Ru4CaGe6 [I-42m, tetragonal]
functional: r²SCAN
NN Ru–Ge separation: 2.37 Å
NN Ca–Ru separation: 3.13 Å

BaRu2Ge2B [P4/mmm]
functional: r²SCAN
R at λ = 450 nm: 33 %
R at λ = 550 nm: 42 %
R at λ = 633 nm: 46 %
R at λ = 650 nm: 47 %

C13H11N3O2S [P-1, triclinic]
functional: r²SCAN+rVV10
NN C–H separation: 1.08 Å
NN N–N separation: 1.28 Å
NN C–N separation: 1.37 Å
NN C–C separation: 1.38 Å
NN O–S separation: 1.43 Å

Bi3ZnHf5 [P63/mcm, hexagonal]
functional: r²SCAN
formation energy per atom: -0.24 eV atom⁻¹